First-principles data

GGA-PBEsol predicts that CuTlTe2 [I-42d] has a V/N of 30.6 Å3/atom. r²SCAN predicts that Cu3PY [P4mm, No. 99] has a V/N of 15.2 Å3/atom. optB88-vdW predicts that AgCdIn2Pt2 [P-4m2, No. 115] has a V/N of 22.3 Å3/atom. r²SCAN gives Fe5Pb [P-3m1, No. 164] a V/N of 13.8 Å3/atom.